Crystal  Space group  Case  Method  Remark  Result
InAlO₃  P6₃/mmc, no. 194  -  PBE  -  orientationally averaged effective hole mass (harmonic average) 1.481 m₀
TlHClF  Ima2, no. 46  -  PBEsol  -  orientationally averaged effective hole mass (harmonic average) 0.956 m₀
NaLaZr₂O₆  Cmmm, no. 65  -  PBE  doubtful  orientationally averaged effective hole mass (harmonic average) 1.589 m₀
ordered W₀.₂₅Mo₀.₇₅S₂  Imm2, no. 44  (010) in-plane biaxial strain of -0.5%  GFN1-xTB (tight binding)  doubtful: it relaxed to a cell whose proportions differ from the given one's by over 8%  orientationally averaged effective hole mass (harmonic average) 0.975 m₀; E_strain 0.545 meV/atom; ⟨σ_∥⟩ (tension positive) -1.011 GPa